First-principles data

With CCSD(T)//ωB97X-D3(BJ), we obtain for the gas-phase dissociative ionization e⁻ + GeFI3 → GeFI2⁺ + I + 2 e⁻ (remark: not checked against measurements) a thermochemical threshold energy at 0 K of 10.40 eV.
Calculations on the gas-phase dissociative electron attachment e⁻ + NHEt → C2H5⁻ + NH (parent molecule: ethylaminyl radical) with ωB97M-V//ωB97X-D3(BJ) (remark: not checked against measurements) yield a thermochemical threshold energy at 0 K of 3.61 eV.
With CCSD(T)//ωB97X-D3(BJ), we obtain for the gas-phase dissociative electron attachment e⁻ + ScCl2(SMe) → ScCl(SMe) + Cl⁻ (remark: not checked against measurements) a thermochemical threshold energy at 0 K of 2.06 eV.
With ωB97M-V//ωB97X-D3(BJ), we obtain for the electron-induced dipolar dissociation of gaseous CoH(CO) into H⁻ and Co(CO)⁺ (remark: not checked against measurements) a thermochemical threshold energy at 0 K of 8.92 eV.
Calculations on the gas-phase dissociative ionization e⁻ + GeEtCl3 → GeCl3⁺ + C2H5 + 2 e⁻ with ωB97M-V//ωB97X-D3(BJ) (remark: not checked against measurements) yield a thermochemical threshold energy at 0 K of 11.72 eV.
Calculations on the gas-phase dissociative ionization e⁻ + As(iPr)Cl2 → AsCl2 + iPr⁺ + 2 e⁻ with PBE0-D3(BJ)//ωB97X-D3(BJ) (remark: not checked against measurements) yield a thermochemical threshold energy at 0 K of 9.78 eV.
Calculations on the gas-phase electron-impact dissociative ionization e + OsH3 → OsH2⁺ + H + 2e with r2SCAN-D4//ωB97X-D3(BJ) (remark: not checked against measurements) yield a thermochemical threshold energy at 0 K of 11.52 eV.
With B2GP-PLYP-D3(BJ)//ωB97X-D3(BJ), we obtain for the gas-phase dissociative electron attachment e⁻ + InCl(NMe2)2 → InCl(NMe2) + NMe2⁻ (remark: not checked against measurements) a thermochemical threshold energy at 0 K of 1.74 eV.
With ωB97M-V//ωB97X-D3(BJ), we obtain for the gas-phase dissociative electron attachment e⁻ + GeCl2(NCMe) → GeCl(NCMe)⁻ (as loosely held pieces) + Cl (NCMe: acetonitrile) (remark: not checked against measurements) a thermochemical threshold energy at 0 K of 2.82 eV.
With B2GP-PLYP-D3(BJ)//ωB97X-D3(BJ), we obtain for the electron-induced loss of a singly charged chlorine cation from gas-phase CHCl2Br leaving neutral CHClBr and 2 free electrons (remark: this method's mean absolute error is over its lab check's limit) a thermochemical threshold energy at 0 K of 15.97 eV.
With B2GP-PLYP-D3(BJ)//ωB97X-D3(BJ), we obtain for the gas-phase dissociative ionization e⁻ + SH(OEt) → S(OEt) + H⁺ + 2 e⁻ (remark: not checked against measurements) a thermochemical threshold energy at 0 K of 16.72 eV.
Calculations on the gas-phase dissociative electron attachment e⁻ + TiMe → Ti⁻ + CH3 with CCSD(T)//ωB97X-D3(BJ) (remark: not checked against measurements) yield a thermochemical threshold energy at 0 K of 2.09 eV.
Calculations on the gas-phase dissociative ionization e⁻ + Mg(thd) → Mg⁺ + thd + 2 e⁻ (thd: 2,2,6,6-tetramethyl-3,5-heptanedionato) with r2SCAN-D4//ωB97X-D3(BJ) (remark: not checked against measurements) yield a thermochemical threshold energy at 0 K of 11.01 eV.
Calculations on the gas-phase dissociative ionization e⁻ + AlCl(NH2) → Al(NH2) + Cl⁺ + 2 e⁻ with PBE0-D3(BJ)//ωB97X-D3(BJ) (remark: not checked against measurements) yield a thermochemical threshold energy at 0 K of 16.39 eV.
With B2GP-PLYP-D3(BJ)//ωB97X-D3(BJ), we obtain for the dissociation of an isolated MnBr(CO)5 molecule into Mn(CO)5 and Br⁻ upon capture of a free electron (remark: not checked against measurements) a thermochemical threshold energy at 0 K of -1.12 eV.
With CCSD(T)//ωB97X-D3(BJ), we obtain for the Fe(CO)3⁺ + CO + 2e⁻ channel in electron ionization of gas-phase Fe(CO)4 (remark: not checked against measurements; a large triples correction; a ground state's spin is unsure) a thermochemical threshold energy at 0 K of 8.76 eV.